Calculated properties

According to r2SCAN+rVV10, Bi$_3$SbSc$_4$ (Pm$\bar{3}$m, #221) has a net magnetic moment of 0.00 μB per atom.

According to r²SCAN, RhAuSn3 (R3m) has a volume of 22.1 Å³ per atom.

According to r²SCAN, FeGaAlSe4 (I-4) has a formation energy of -0.72 eV per atom.

According to r²SCAN, B$_3$C$_2$IrTi$_4$ (P$\bar{3}$m1, #164) has a net magnetic moment of 0.00 μB per atom.

At the r²SCAN level, the N$_4$SrZr$_3$ (0001) surface (R$\bar{3}$m, #166) shows a surface energy of 1.21 J/m².

According to r²SCAN, Al$_3$BC (P6$_3$mc, #186) has a formation energy of -0.17 eV per atom.

According to r²SCAN, SnAs2O5 (Pbcn) has a shear modulus of 43 GPa and a Young's modulus of 110 GPa.

At the r2SCAN+rVV10 level, Hg2SnS4 (I-4) shows a density of 6.14 g/cm³, an energy above competing phases of 52 meV/atom and a cohesive energy of 2.77 eV/atom.